Calculated properties

We ran r²SCAN on SrNiGe (Pnma) and found that its resistivity rise at 300 K is 0.35 % per K, its resistivity at 77 K is 11 μΩ cm, its resistivity of 8nm wire along best of three axes at 300 K is 50 μΩ cm, its current weighted mean free path at 300 K is 4.6 nm, its Drude lifetime at 300 K is 13 fs and its electronic thermal conductivity by Wiedemann Franz at 300 K is 12 W/(m K). When rock salt hafnium mononitride is calculated with PBEsol + SOC, the resistivity rise at 300 K is 0.42 % per K, the resistivity at 77 K is 1.5 μΩ cm, the resistivity of 8nm wire along best of three axes at 300 K is 17 μΩ cm, the current weighted mean free path at 300 K is 6.0 nm, the Drude lifetime at 300 K is 5.1 fs and the electronic thermal conductivity by Wiedemann Franz at 300 K is 64 W/(m K). We ran r²SCAN on Nd5Sb3 (#193) and found that its resistivity rise at 300 K is 0.34 % per K, its resistivity at 77 K is 14 μΩ cm, its resistivity of 8nm wire along best of three axes at 300 K is 47 μΩ cm, its current weighted mean free path at 300 K is 3.5 nm, its Drude lifetime at 300 K is 8.9 fs and its electronic thermal conductivity by Wiedemann Franz at 300 K is 10 W/(m K). We ran r²SCAN on Ca3Ni7Zn2 (#166) and found that its resistivity rise at 300 K is 0.36 % per K, its resistivity at 77 K is 5.1 μΩ cm, its resistivity of 8nm wire along best of three axes at 300 K is 48 μΩ cm, its current weighted mean free path at 300 K is 5.8 nm, its Drude lifetime at 300 K is 19 fs and its electronic thermal conductivity by Wiedemann Franz at 300 K is 21 W/(m K).